AsPPt(210) surface [P2<sub>1</sub>3, no. 198], top layer P, then P and 2 Pt, from the bulk band edges by HSE06 -> ionization potential 5.51 eV